First-principles data

| formula | system | method | remark | result |
|---|---|---|---|---|
| bare monoclinic HfO2(001) | O atom (bonded to 2 H, and to 2 Hf of the surface; donating an H bond to O) of intact adsorbed H2O, coverage 0.95 per nm² | HSE06 ΔSCF on r2SCAN+rVV10 geometries | not checked against measurements; the surface is metastable, as it has a lower form; at best metastable, as a reacted form is lower | O 1s core-level shift with respect to O bound to 2 H atoms in gaseous H2O 0.04 eV |
| amorphous indium-zinc oxide (1:3 In:Zn) | O atom (bonded to 2 In and 2 Zn; 3.44 Å from the defect) at interstitial H (charge +1; as a hydroxyl; nearest metals Zn at 2.3 Å, Zn at 2.5 Å, In at 2.8 Å, In at 2.8 Å and In at 3.0 Å) | DFT (r2SCAN) | not checked against measurements; a learned potential made the glass; includes a lasting rearrangement of the glass; without the cell's charged background, about 0.2 eV higher per unit of positive charge; with the core hole its sign may differ | ΔEB(O 1s, initial state) with respect to the pristine-film O average -0.05 eV; initial-state O 1s core-level binding energy shift relative to the same atom in the defect-free structure -0.05 eV |